First-principles data

[PET-OMat-S (machine-learned potential)] Ag2As2S3Se2Te (space group Cm, #8) (remark: doubtful: the cell and its end members may not have kept one structure): energy of mixing from Ag2As2S3Te3 and Ag2As2S3Se3 in the Cm structure = 2.287 meV/atom